First-principles data

1. Al₂O₃ (aluminium oxide) (space group R3m), (112̄0) slab, t_film = 4.5 Å: DFT-r2SCAN average nearest-neighbour interatomic distance 1.762 Å, slab thickness between the outermost nuclei 4.155 Å, separation of the closest pair of atoms 1.708 Å